Simulation summary

1. As2 Ga3 P1 (P3m1), neutral gallium-on-arsenic antisite (site 1 of 2), biaxially strained by +0.5% in the (0001) plane ({111} in cubic notation), cell of 24 atoms: DFT (PBE) calculated ε(lowest unoccupied) − ε(highest occupied) 0.000 eV
2. Ge3Si11 (Cm), neutral Si vacancy (site 9 of 11), 56-atom cell: DFT (PBEsol) calculated ε(lowest unoccupied) − ε(highest occupied) 0.000 eV
3. Pt1 Si1 Ti1 (Pnma), arsenic at the silicon position, with 25% arsenic: DFT (PBE) calculated ε(lowest unoccupied) − ε(highest occupied) 0.000 eV
4. In2AsSb (P3m1), neutral Sb-on-In antisite (next to 1 As and 3 Sb), 36-atom cell: DFT-LDA calculated ε(lowest unoccupied) − ε(highest occupied) 0.000 eV
5. 2H-molybdenum diselenide, antimony at the molybdenum position, 1 out of 8: rev-vdW-DF2 calculated ε(lowest unoccupied) − ε(highest occupied) 0.000 eV
6. GeSi2 (P-3m1), neutral Ge vacancy, under -1.2% of biaxial strain in the (0001) plane ({111} on the underlying cubic axes), 54-atom cell: DFT (PBEsol) calculated ε(lowest unoccupied) − ε(highest occupied) 0.000 eV
7. ordered HgSe0.75Te0.25 (P3m1), silver at the mercury position (site 1 of 4), 1 out of 16: WC (remark: doubtful: the moment doesn't fit the electron count, so bands are partly filled on this k-mesh) calculated ε(lowest unoccupied) − ε(highest occupied) 0.000 eV
8. Bi1 Sb3 Se2 Te4 (Cm): DFT-LDA calculated ε(lowest unoccupied) − ε(highest occupied) 0.106 eV
9. ordered Hf0.5Zr0.5NiSn (R3m), neutral zirconium-on-nickel antisite (next to 1 Hf, 4 Sn and 3 Zr), 24 atoms/cell: DFT-LDA (remark: doubtful: the moment doesn't fit the electron count, so bands are partly filled on this k-mesh) calculated ε(lowest unoccupied) − ε(highest occupied) 0.000 eV
10. Ge3 Si2 Sn1 (Cm), phosphorus at the germanium position (site 6 of 6), with 4.17% phosphorus: DFT (PBE) calculated ε(lowest unoccupied) − ε(highest occupied) 0.000 eV
11. Ge9 Si2 Sn1 (P3m1), neutral tin-on-silicon antisite (site 1 of 2), 36 atoms/cell: SCAN calculated ε(lowest unoccupied) − ε(highest occupied) 0.000 eV
12. InP (indium phosphide), lead at the indium position, 1 out of 27: DFT (PBEsol) calculated ε(lowest unoccupied) − ε(highest occupied) 0.000 eV
13. Al3 P1 Sb2 (Imm2), silicon at the aluminum position (next to 2 P and 2 Sb), with 16.7% silicon: DFT (PBEsol) calculated ε(lowest unoccupied) − ε(highest occupied) 0.000 eV
14. InAs (Imm2), Bi substituting for As, under +3% of biaxial strain in the (110) plane, 1 in 16: LAK calculated ε(lowest unoccupied) − ε(highest occupied) 0.000 eV
15. Bi1 Sb1 Te3, neutral antimony-on-tellurium antisite (next to 4 Bi and 2 Sb) in a sheet, 20 atoms/cell: HSE06 hybrid DFT calculated ε(lowest unoccupied) − ε(highest occupied) 0.000 eV
16. Bi2 I1 Te1 (R-3m), bromine at the tellurium position, with 25% bromine: PBE+D3(BJ) calculated ε(lowest unoccupied) − ε(highest occupied) 0.000 eV
17. Bi2 Sb2 Sn1 Te7 (P-3m1): PBE+D3(BJ) calculated ε(lowest unoccupied) − ε(highest occupied) 0.122 eV
18. Ba4 O10 Pt1 Ti2 (Cmce), niobium at the titanium position, 1 out of 4: HSEsol calculated ε(lowest unoccupied) − ε(highest occupied) 1.922 eV, net spin magnetization integrated over the cell 1 μB, largest single-site spin moment (m_max) 0.440 μB
19. CdZnSnO4 (Pmma), Sb substituting for Sn, 1 in 4: DFT (PBE) calculated ε(lowest unoccupied) − ε(highest occupied) 0.000 eV
20. Pb5 S4 Se3 Sn2 (Imm2), phosphorus at the sulfur position (site 3 of 4), with 25% phosphorus: r2SCAN+rVV10 calculated ε(lowest unoccupied) − ε(highest occupied) 0.000 eV
21. B1 N2 Sb1 (P-3m1), carbon at the nitrogen position (next to 3 B), 1 out of 16: HSE06@PBE calculated ε(lowest unoccupied) − ε(highest occupied) 1.420 eV, net spin magnetization integrated over the cell 1 μB, largest single-site spin moment (m_max) 0.178 μB
22. Hg1 P6 Sn3 Zn2 (P-4m2), niobium at the tin position (site 2 of 2), 1 out of 6: DFT (PBE) (remark: doubtful: the moment doesn't fit the electron count, so bands are partly filled on this k-mesh) calculated ε(lowest unoccupied) − ε(highest occupied) 0.000 eV
23. high-pressure rhombohedral KO3Cl, neutral chlorine vacancy, 45 atoms/cell: PBE0@PBE calculated ε(lowest unoccupied) − ε(highest occupied) 4.140 eV, net spin magnetization integrated over the cell 1 μB, largest single-site spin moment (m_max) 0.269 μB
24. ordered Ge0.875Si0.125 (Amm2), neutral germanium-on-silicon antisite, 32 atoms/cell: DFT (PBE) calculated ε(lowest unoccupied) − ε(highest occupied) 0.000 eV
25. RuSeTe (Pmn21), neutral Se interstitial, 24-atom cell: DFT (PBE) calculated ε(lowest unoccupied) − ε(highest occupied) 0.157 eV
26. ordered W0.5Mo0.5S1.5Se0.5 (P3m1), iron at the molybdenum position, 1 out of 4: PBE0 calculated ε(lowest unoccupied) − ε(highest occupied) 0.761 eV, net spin magnetization integrated over the cell 2 μB, largest single-site spin moment (m_max) 3.048 μB
27. ordered In0.6Al0.4As0.8Sb0.2 (Cm), silicon at the aluminum position (next to 4 As), 1 out of 6: DFT (PBE) calculated ε(lowest unoccupied) − ε(highest occupied) 0.000 eV
28. Al1 As1 In2 Sb2 (P3m1), (0001) biaxial strain ε∥ = +2%, ordered-cell indexing: r2SCAN meta-GGA calculated ε(lowest unoccupied) − ε(highest occupied) 0.100 eV
29. ordered Si0.5Ge0.5 (Cm), lead at the germanium position (site 2 of 7), 1 out of 21: GFN1-xTB (tight binding) calculated ε(lowest unoccupied) − ε(highest occupied) 0.170 eV
30. Fe1 Ni1 Sb1 (R3m), cobalt at the nickel position, 1 out of 8: r2SCAN+rVV10 (remark: doubtful: the moment doesn't fit the electron count, so bands are partly filled on this k-mesh) calculated ε(lowest unoccupied) − ε(highest occupied) 0.000 eV
31. As1 In6 Sb5 (P3m1), neutral indium vacancy (site 1 of 6), 36 atoms/cell: DFT-LDA (remark: doubtful: the moment doesn't fit the electron count, so bands are partly filled on this k-mesh) calculated ε(lowest unoccupied) − ε(highest occupied) 0.000 eV
32. Zn2SSe (P3m1), neutral Zn vacancy (next to 1 S and 3 Se), 36-atom cell: PBE0 (remark: doubtful: the step to a band edge, which was taken from another method's bands, may not hold here) calculated ε(lowest unoccupied) − ε(highest occupied) 1.143 eV